{"formula": "TaRu", "sg": "P4/mmm, no. 123", "case": "external pressure of 12 GPa", "xc": "BLYP", "N(E) within ~0.2 eV of E_F [states/eV per atom]": 1.056, "Fermi-surface average of v_F [10⁵ m/s]": 4.819}
{"formula": "double perovskite LiBa2O6I", "xc": "SevenNet-l3i5 (machine-learned potential)", "Voigt–Reuss–Hill shear modulus [GPa]": 40.89, "E_VRH [GPa]": 105.2, "elastic constant C11 [GPa]": 112.7, "elastic constant C12 [GPa]": 66.67, "elastic constant C44 [GPa]": 60.05, "Hill-averaged Poisson ratio": 0.286}
{"formula": "ZnYGaSe2Te2", "sg": "C2", "xc": "GGA-PBEsol", "density [g/cm³]": 5.367, "average nearest-neighbor distance [Å]": 2.522, "unit-cell edge length a [Å]": 8.704, "lattice constant b [Å]": 9.220, "lattice constant c [Å]": 6.392, "β angle of the conventional unit cell [degrees]": 129.8}
{"formula": "Hf5NbC3", "sg": "P31m", "xc": "SCAN+rVV10", "atomic volume [Å3/atom]": 15.6}
{"formula": "ZrWS3Se", "sg": "Pm, no. 6", "xc": "rev-vdW-DF2", "ΔH_f [eV per atom]": -1.03}
{"formula": "Cr4Mo3", "sg": "C2/m, no. 12", "case": "+1.5% (001) biaxial strain", "xc": "r²SCAN", "reflectivity at 589 nm [%]": 64.31, "refractive index at a wavelength of 589 nm": 4.219, "optical constant k at λ = 589 nm": 4.478, "refractive index at a wavelength of 193 nm": 0.799, "optical constant k at λ = 193 nm": 2.863}
{"formula": "YbB12", "sg": "Fm-3m", "xc": "r²SCAN", "lowest optical-branch frequency at the BZ center (negative for an imaginary mode) [cm-1]": 51.42}
{"formula": "MnPdPtO6", "sg": "P-31m, no. 162", "xc": "rMGGAC", "remark": "not the ground state", "total magnetic moment per atom [Bohr magnetons per atom]": 0.33}
{"formula": "HfAgSiAs", "sg": "P4/nmm, no. 129", "xc": "LDA", "N(E) within ~0.2 eV of E_F [states/eV per atom]": 0.214}
{"formula": "CrC", "sg": "Fm-3m, no. 225", "case": "-2% (001) biaxial strain", "xc": "r²SCAN", "remark": "doubtful", "near-E_F spin polarization [%]": 63.18, "maximum local spin moment [μB]": 2.132, "strain energy E_s [meV/atom]": 9.644, "mean biaxial stress (tension positive) [GPa]": -9.465}
{"formula": "NaBa4Ta3O12", "sg": "Im-3m, no. 229", "case": "under +4.5% shear between [110] and [001]", "xc": "HSE", "calculated band gap [eV]": 4.49}
{"formula": "CaMgO4", "sg": "R-3, no. 148", "case": "P-1 ordering, 50% unlike pairs", "xc": "LAK", "calculated band gap [eV]": 4.17}